Simulation summary

Formula; Symmetry; Theory; Result
MgMnRu2C; P4/mmm, no. 123; r2SCAN with spin–orbit coupling; "magnetocrystalline anisotropy energy per unit volume 2.21 MJ/m³; magneto-crystalline anisotropy energy E_MCA 0.89 meV per magnetic atom"
Cs2Li2GeCl6; C2/m, no. 12; r2SCAN+rVV10; "mean atoms-in-molecules (AIM) charge on Cs 0.88 e; mean atoms-in-molecules (AIM) charge on Li 0.89 e; mean atoms-in-molecules (AIM) charge on Ge 1.21 e; mean atoms-in-molecules (AIM) charge on Cl -0.79 e"
BaErAgS3; C2/m, no. 12; r2SCAN meta-GGA; "mean Ag Bader volume 21.1 Å^3; mean Ba Bader volume 25.9 Å^3; mean Er Bader volume 15.0 Å^3; mean S Bader volume 28.2 Å^3"
YNi2Ge2; I4/mmm, no. 139; r2SCAN meta-GGA; "Y-site Vzz -1.16 ×10²¹ V/m²; Y quadrupolar asymmetry parameter ηQ 0.00; Ni-site Vzz 0.60 ×10²¹ V/m²; Ni quadrupolar asymmetry parameter ηQ 0.00; Ni NQCC (absolute value) 2.36 MHz; maximum nickel nuclear quadrupole resonance (NQR) frequency 1.18 MHz"